Calculated properties

We ran PBEsol + transition-state theory with r²SCAN vibrations on the Al adatom on Al/Ni-terminated D513 Ni2Al3(11-20) (ideal bulk-truncated surface) (remark: the same calculation in r2SCAN missed its lab check on pure metals' adatoms; its lowest form is Al on Ni's site plus Ni adatom; this ideal face wouldn't be stable in equilibrium) and found that its log10 of the defect's own diffusion coefficient in cm²/s at 300 °C (across [001]) is -11.9.
We ran RPBE + transition-state theory with r²SCAN vibrations on the Si adatom on Si-terminated B20 RhSi(111) (ideal cut, lowest-energy termination) (remark: the same calculation in r2SCAN missed its lab check on pure metals' adatoms; this ideal face wouldn't be stable in equilibrium) and found that its log10 of the defect's own diffusion coefficient in cm²/s at 300 °C is -8.7, its log10 of the surface mass-transport diffusivity δD in cm³/s at 100 °C (stoichiometric crystal) is -30.4, its log10 of the surface mass-transport diffusivity δD in cm³/s at 300 °C (stoichiometric crystal) is -23.0 and its log10 of the surface mass-transport diffusivity δD in cm³/s at 400 °C (stoichiometric crystal) is -21.0.